| crystal | space group | system | functional | calculated Kane energy at the minimum direct band gap [eV] |
|---|---|---|---|---|
| NaSbF6 | Fm-3m | gap: HSE06, wavelength: 589, thickness: 500 | DFT (r2SCAN) | 0.00 |